First-principles data

Formula & System & Method & Remark & Result \\
\hline
amorphous InGaZnO4 of low density (5.24 g/cm³) & O atom (bonded to 1 In and 3 Zn at 1.97 to 2.18 Å), defect-free, quenched sample 8 & LAK on r2SCAN geometries & such values missed their lab check; a learned potential made the glass & ¹⁷O quadrupole coupling constant (C_Q) 1.20 MHz \\
α-cristobalite SiO2(101) slab with single (Q3) silanols at a coverage of 4.9 nm⁻² & C atom (bonded to 2 H, O and C; one of 5 alike) of intact adsorbed Nb(OEt)5, coverage 0.61 per nm² & r2SCAN on r2SCAN+rVV10 geometries & - & ground-state q_Bader(C) 0.59 e; net Bader charge of the core-ionized carbon atom, core-hole charge included -0.54 e; adsorbate's uptake of Bader electrons in response to core ionisation (overstates the charge transfer) 0.06; CLS_max − CLS_min for C 1s over like atoms (initial state) 0.38 eV \\